a free-standing (001) film of 12 cation layers cut from polar orthorhombic (Pca21) Hf0.5Zr0.5O2, polar axis c, Hf and Zr in alternate planes, with 2 H2O taken up on each face and 1 × (H⁺ taken off on the positive face and H⁺ added on the negative face) per 26 Å² cell / one-shot HSE06 on r2SCAN+rVV10 orbitals and geometries (remark: not checked against measurements; sensitive to the arrangement of H; the k-mesh can miss a band edge) / Eea relative to the bulk conduction-band edge (positively polarised face): 1.17 eV / bulk-referenced electron affinity (negative polarization face): 0.16 eV